Computed values

| formula | symmetry | system | method | remark | result | measured |
|---|---|---|---|---|---|---|
| triclinic SnGeCSi₅ | No. 1 | neutral Ge antisite on the C site, calculated in a cell of 32 atoms | DFT-PBEsol | - | DOS within ~0.4 eV of EF 0.162 states/eV per atom | - |
| antifluorite magnesium germanide | No. 225 | substitutional Al impurity at the Ge site, 1-in-8 replacement | DFT (r2SCAN) | - | unit-cell parameter a 6.390 Å; mean dopant-site bond length (CN = 8) 2.779 Å; relative variation of the volume per atom 1.750 % | - |
| hexagonal close-packed palladium | - | (101̄0) facet, 7.1 Å thick film | DFT-PBEsol | doubtful: the cells may differ in a second way, such as a distortion that only some of them made, so their differences needn't come from the stated change | work function 5.41 eV | Pd (Fm-3m): work function 5.12 eV (given as minus the chemical potential of the bulk metal) |
| orthorhombic InGaAsP | No. 24 | - | PET-OMAD-S (machine-learned potential) | - | ΔH_mix relative to InGaP₂ (P4̄m2) and InGaAs₂ (P4̄m2) 1.011 meV per atom | - |